PBEsol ΔSCF on r2SCAN+rVV10 geometries predicts that a C atom (bonded to O and Cr; one of 4 alike) of intact adsorbed Cr(CO)6 on bare (110) face of NiAl (surface concentration Γ = 1.08 nm⁻²) (remark: not checked against measurements; at best metastable, as a reacted form is lower) has a ΔBE(C 1s) vs. C bonded to O and Cr in Cr(CO)$_6$(g), bare-surface work function added of -2.42 eV.
PBEsol on rescaled r2SCAN geometries predicts that O trapped at a vacancy in Ir [Fm-3m] (O next to 3 Ir, including the vacancy's formation, O taken from H2O with release of H2) (remark: not checked against measurements) has a solution energy E$_{sol}$ excluding zero-point energy of 4.61 eV and a ΔE$_{sol}$ (with r2SCAN ZPE correction) of 4.41 eV.
harmonic transition-state theory on optB88-vdW//rev-vdW-DF2 predicts that the reaction MoCl5* → MoCl4* + Cl* on Mo(110) precovered with 5.3 NH per nm² (1.12 nm² cell) (remark: the same calculation in rev-vdW-DF2 missed its lab check on clean surfaces' barriers; the layer rearranges into a higher form than its reference, and a lower one may exist; may be too fast, as any rise to the separated fragments isn't counted; further bonds break past the saddle) has a log10(reaction probability per collision from the gas) at 300 °C, site blocking by the layer ignored of 0.0.
ωB97X-D3(BJ) gives gaseous ZnCl2(PMe3)⁻ (doublet, anion of: dichloro(trimethylphosphine)zinc) an E$_{ZPE}$ of 3.169 eV.
ωB97M(2)//PBE0-D3(BJ) gives the gas-phase reaction MgCpPh → MgCp + Ph (remark: not checked against measurements) a BDE_298 of 306.5 kJ mol⁻¹.
rev-vdW-DF2 predicts that an ordered monolayer of the alcohol C8H18O (R-OH → RO* + H*, R = octyl, H* on a surface anion) on bare monoclinic HfO2(001) (3.79 molecules per nm², 1 per cell) (remark: this kind of calculation missed its lab check) has a coating thickness t (highest atom of the surface before coating to highest atom of the monolayer, H ignored) of 7.5 angstrom.
r2SCAN-D4//ωB97X-D3(BJ) predicts that the gas-phase dissociative ionization e⁻ + SiH2(NHMe2) → SiH2⁺ + HNMe2 + 2 e⁻ (remark: not checked against measurements) has a thermochemical threshold at 0 K of 10.41 eV.
r²SCAN predicts that an O atom (bonded to 2 In, 1 Ga and 1 Zn; 2.96 Å from the defect) at an O vacancy holding two H (charge +2; as one H on metal and a hydroxyl; the missing O was bonded to 3 In; nearest metals In at 2.0 Å, In at 2.1 Å, In at 2.3 Å, Zn at 3.1 Å and In at 3.2 Å) in amorphous InGaZnO4 (remark: not checked against measurements; a learned potential made the glass; without the cell's charged background, about 0.2 eV higher per unit of positive charge; with the core hole its sign may differ) has an initial-state O 1s binding energy relative to the average for oxygen in the defect-free film of 0.03 eV and a ΔE$_B$(O 1s, initial state) with respect to the same site in the defect-free cell of 0.34 eV.
transition-state theory on PBE0-D3(BJ) gives the gas-phase reaction AlCl2(NHEt) → AlCl2(NH2) + C2H4 (remark: not checked against measurements) a log10(k∞/s⁻¹) at 200 °C of -20.8, a log10(k∞/s⁻¹) at 300 °C of -14.8 and a log10(k∞/s⁻¹) at 400 °C of -10.5.
optB88-vdW//rev-vdW-DF2 gives F overlayer of adatoms on Al-terminated RuAl(100) (1.07 nm² of surface per periodic cell) (remark: not checked against measurements) a mean energy of formation per adsorbate from F$_2$(g) at 0.9 per nm² of -4.85 eV, a mean energy of formation per adsorbate from F$_2$(g) at 5.6 per nm² of -4.59 eV, a mean energy of formation per adsorbate from F$_2$(g) at 9.3 per nm² of -4.47 eV and a mean energy of formation per adsorbate from F$_2$(g) at 16.7 per nm² of -4.20 eV.
RPBE//r2SCAN+rVV10 predicts that the etch step (*Si)2SiBr2 → the surface without it + SiBr2(g) (SiBr2 leaving; once the site has reacted with 1 HBr) on Si(111), with one Br on each top Si atom (1.15 nm² cell) (remark: r2SCAN+rVV10 missed its lab check on barriers; includes the strain of a crowded layer; other bonds change too) has an activation energy of 0.43 eV, an energy barrier of the back reaction from the adsorbed products of 1.49 eV and an overall activation energy with desorption included, taken as the largest climb from any state to a later one of 0.43 eV.
TASK on r2SCAN geometries predicts that bulk ZnO (P63mc) in which antimony occupies 6.25% of the zinc positions (impurity density 2.6×10²¹ cm⁻³) (periodic array of neutral dopants, at the undoped r2SCAN lattice, site symmetry 1, no spin-orbit coupling) (remark: not checked against measurements; another form is close in energy, and other methods may prefer it; its carriers are neither clearly free nor bound) has a mean energy of the Sb p level in the conduction band (above the valence band edge) of 4.59 eV, a bottom of the Sb p level in the conduction band (above the valence band edge) of 3.66 eV, a top of the Sb p level in the conduction band (above the valence band edge) of 6.26 eV, a filling of the Sb p level in the conduction band of 0.0 % and a share on Sb of the Sb p level in the conduction band of 36 %.